Simulation summary

We ran PBEsol on ScNiCu [Cmcm] and found that its lowest optical phonon at the zone centre (negative if imaginary) is 111.3 cm⁻¹.
When a neutral As vacancy in Pd8As2P [P-1] (33-atom cell) is calculated with r²SCAN, the mean outward shift of the defect site's first shell of neighbours is -0.069 Å and the largest shift of a host atom is 0.652 Å.
When antimony at the arsenic position (Sb_As) in Sc4GeAsTe2 [P2/m] (substituted fraction x = 1/4) is calculated with HSE06, the density of states within about 0.4 eV of the Fermi level is 0.278 states/eV per atom.
We ran TM on the (001) surface of CoGa2Al6 [Immm] (18.7 Å film) (remark: doubtful: it includes the strain energy of another functional's geometry) and found that its surface energy is 1.14 J/m2.
We ran PBEsol on ZnGaAlO4 [Imma] and found that its static permittivity is 10.0.
We ran MS-PBEl on molybdenum at the titanium position (Mo_Ti) (14-fold site) in Ti3MnRh2 [P4/mmm] (substituted fraction x = 1/12) and found that its density of states within about 0.4 eV of the Fermi level is 0.806 states/eV per atom.
We ran LDA+SOC on Nb substituting for Ti in Ti2RhPtGa2 [P-6m2] (16.7% Nb) and found that its density of states within about 0.4 eV of the Fermi level is 0.600 states/eV per atom.
We ran rVV10 on a neutral tellurium vacancy (V_Te) (3-fold site) in GeBiTe3 [P-1] (periodic cell with 30 atoms) and found that its mean outward shift of the defect site's first shell of neighbours is 0.212 Å and its largest shift of a host atom is 0.324 Å.